Computed values

We ran r2SCAN+D3(BJ) on monoclinic C₁₀Cl₈ (#14) and found that its heat of formation is -0.08 eV atom⁻¹.